Simulation summary

Compound & Space group & Theory & Result \\
\hline
SrZn2As2 & P-3m1 & DFT-r2SCAN & nearest neighbours (Zn–As) 2.54 Å; nearest neighbours (Sr–As) 3.14 Å \\
Sm2Sn2O7 & Fd-3m & DFT-r2SCAN & nearest neighbours (Sn–O) 2.06 Å; nearest neighbours (Sm–O) 2.28 Å \\
Cs3B6H12S4Br & P6_3mc & DFT-r2SCAN & nearest neighbours (B–H) 1.21 Å; nearest neighbours (B–S) 1.92 Å; nearest neighbours (Cs–H) 3.11 Å; nearest neighbours (Cs–Br) 3.61 Å \\
TlV3O6(SeO3)2 & P6_3 & r2SCAN+rVV10 & nearest neighbours (V–O) 1.65 Å; nearest neighbours (Se–O) 1.71 Å; nearest neighbours (Tl–O) 2.87 Å \\
NaLa2OsO6 & P2_1/c & DFT-r2SCAN & nearest neighbours (Os–O) 1.97 Å; nearest neighbours (Na–O) 2.27 Å; nearest neighbours (La–O) 2.39 Å \\
Ca4EuO(BO3)3 (europium calcium oxoborate) & Cm & DFT-r2SCAN & nearest neighbours (B–O) 1.38 Å; nearest neighbours (Eu–O) 2.23 Å; nearest neighbours (Ca–O) 2.32 Å \\
Ba2P2Se6 (barium hexaselenodiphosphate(IV)) & P2_1/c & r2SCAN+rVV10 & nearest neighbours (P–Se) 2.18 Å; nearest neighbours (Ba–Se) 3.35 Å \\
LiCaAlN2 & P2_1/c & DFT-r2SCAN & nearest neighbours (Al–N) 1.91 Å; nearest neighbours (Li–N) 2.04 Å; nearest neighbours (Ca–N) 2.40 Å \\